{"compound": "Cl adatom on clean Rh(111)", "system": "θ = 1.01 nm⁻²", "method": "rev-vdW-DF2", "shortest Cl-Rh bond length between adsorbate and surface [Å]": 2.42}